Within r2SCAN+rVV10, a-Si21Se21S58 (remark: a learned potential made the glass; this method failed its lab check; its conductivities tend to be low) is found to have a thermal conductivity at 600 K from Allen-Feldman theory of 0.172 W/mK. Within r2SCAN+rVV10, amorphous 43.8In2O3·43.8ZnO·12.5Al2O3 (remark: a learned potential made the glass; this method failed its lab check; its conductivities tend to be low) is found to have a thermal conductivity at 600 K from Allen-Feldman theory of 0.863 W/mK. amorphous La88Al12 oxide was studied in r2SCAN+rVV10 (remark: a learned potential made the glass; this method failed its lab check; its conductivities tend to be low), where its thermal conductivity at 600 K from Allen-Feldman theory equals 0.785 W/mK. Within r2SCAN+rVV10, a-Si22C64N14 (ρ = 2.626 g/cm³) (remark: a learned potential made the glass; this method failed its lab check; its conductivities tend to be low) is found to have a thermal conductivity at 100 K from Allen-Feldman theory of 0.463 W/mK, a thermal conductivity at 150 K from Allen-Feldman theory of 0.776 W/mK, a thermal conductivity at 200 K from Allen-Feldman theory of 1.03 W/mK, a thermal conductivity at 250 K from Allen-Feldman theory of 1.23 W/mK, a thermal conductivity at 400 K from Allen-Feldman theory of 1.59 W/mK and a thermal conductivity at 500 K from Allen-Feldman theory of 1.72 W/mK.